First-principles data

Ba2 Cs1 K1 Sb2 [#187] (superlattice with 2/2 periodicity) was studied in LDA (remark: doubtful: it includes the strain energy of another functional's geometry), where its energy of formation equals -0.83 eV per atom.
When KBr (Fm-3m) is measured, the formation enthalpy is -393.8 kJ/mol, or -2.0407 eV/atom (B1, 298.15 K). rock salt potassium bromide was studied in WC, where its energy of formation equals -1.84 eV per atom.
Experiment gives TiB (Pnma) a formation enthalpy of -167.2 kJ/mol (SHS calorimetry). Within LAK, FeB-type titanium monoboride (remark: doubtful: it includes the strain energy of another functional's geometry) is found to have an energy of formation of -0.87 eV per atom.
Within PET-OMat-S (machine-learned potential), Hg1 Se1 Te2 Zn2 [#21] is found to have an energy of formation of -0.29 eV per atom.
Within HSE, YCu3AsP [P-3m1] (2 + 2 superlattice) (remark: doubtful: it includes the strain energy of another functional's geometry) is found to have an energy of formation of -0.67 eV per atom.
Mo1 Pt4 W1 [#47] (superlattice with 1/1 periodicity) was studied in GGA-PBEsol, where its energy of formation equals -0.38 eV per atom.
As1 P1 Zn1 [#160] was studied in WC (remark: doubtful: it includes the strain energy of another functional's geometry), where its energy of formation equals 0.19 eV per atom.
Sn1 Te2 Zn1 [#166] (superlattice with 2/2 periodicity) was studied in GGA-PBEsol, where its energy of formation equals -0.22 eV per atom.
Pb1 Rh10 Sn1 [#65] (superlattice with 2/2 periodicity) was studied in r²SCAN, where its energy of formation equals -0.05 eV per atom.
Within HSE, Br6 Cd1 Cs2 Mn1 [#187] (superlattice with 2/2 periodicity) (remark: not the ground state) is found to have an energy of formation of -1.57 eV per atom.
When C1 V2 (phase not stated) is measured, the formation enthalpy is -147.5 kJ/mol (298 K). C1 V2 [#164] was studied in HSE (remark: doubtful: it includes the strain energy of another functional's geometry), where its energy of formation equals -0.64 eV per atom.
Within HSE, Ba2 Mg1 S2 Se2 Sr1 [#6] (superlattice with 3/3 periodicity) is found to have an energy of formation of -1.97 eV per atom.